formula, space group, theory, theoretical smallest direct gap [eV]
HfZrS4, P-4m2, GW (G0W0@PBE), 1.441